First-principles data

Crystal; Space group; Case; Theory; Remark; Result
Hf3TiN4; Pmmm; -; PBEsol+DMFT; -; "largest long-lived d-shell local moment in the paramagnetic state 0.173 Bohr magnetons; maximum equal-time d-shell moment 1.465 Bohr magnetons; quasi-particle mass in units of the bare band mass 1.128"
hexagonal Rn; #194; P = 3 GPa; HSE06+D3; -; lowest optical phonon frequency at Γ (imaginary shown as negative) 26.96 cm⁻¹
cubic Nb6IrRh; #200; -; HSE06; -; density of electronic states g(E) within roughly 0.4 eV on either side of the Fermi level 0.451 states/eV per atom
cubic Nb3AlC; #221; -; PBEsol; -; "ν_H 0.433; polycrystalline P-wave velocity 5.915 km s⁻¹; polycrystalline transverse sound velocity 2.033 km s⁻¹; Θ_D (elastic) 276.1 K"
SnHfO3; R3m; -; r2SCAN; -; theoretical lowest direct bandgap 3.140 eV
tetragonal ordered TiIn0.5Ga0.5; #123; lattice parameters set to Ti2InAl values; PBEsol; -; electron-phonon resistivity at 300 K 20.2 μΩ cm
monoclinic ZnSbO2F; #11; -; rVV10; without LO-TO splitting; ω_max(Γ) 607 cm⁻¹
tetragonal CuNiSn4; #123; -; PBEsol; -; cell volume per atom 20.8 Å3/atom